Crystal & Symmetry & System & Method & Result \\
\hline
BeAl2SiP4 & Pc & B on Si's site & r2SCAN, against HSE06's band edges & donor ionization energy 2.04 eV \\
Be$_3$Te$_4$Zn & I$\bar{4}$2m & H in an interstitial position ($\mathrm{H_{i}}$) & r2SCAN+rVV10, against HSE06's band edges & donor ionization energy 1.94 eV; acceptor level position above E$_v$ 0.78 eV; trap depth of the deepest defect level, relative to the nearest band edge 0.78 eV; ΔE$_{form}$(H_i, q = +1) at the VBM 1.47 eV \\
B1 CaO & - & Ag in an interstitial position ($\mathrm{Ag_{i}}$) & r2SCAN, against HSE06's band edges & donor ionization energy 0.65 eV; trap depth of the deepest defect level, relative to the nearest band edge 0.65 eV \\
AsB$_7$P$_6$ & C2 & H in an interstitial position ($\mathrm{H_{i}}$) & r2SCAN, against HSE06's band edges & donor ionization energy 0.99 eV; trap depth of the deepest defect level, relative to the nearest band edge 0.95 eV; acceptor level position above E$_v$ 1.46 eV; ΔE$_{form}$(H_i, q = +1) at the VBM 2.23 eV \\